First-principles data

Compound	System	Functional	Remark	In 3d chemical shift in binding energy, referenced to the average of all In sites in the defect-free film [eV]
amorphous form of InGaZnO₄	In atom (neighbours O at 2.03, 2.10, 2.13, 2.13 and 2.30 Å; nearest metal Ga at 2.89 Å; 2.46 Å from the defect) at interstitial H (charge +1; as a hydroxyl; nearest metals In at 2.5 Å, Ga at 2.5 Å, Zn at 2.5 Å, In at 2.5 Å and In at 3.0 Å)	LAK ΔSCF on r2SCAN geometries	not checked against measurements; a learned potential made the glass; without the cell's charged background, about 0.2 eV higher per unit of positive charge	0.24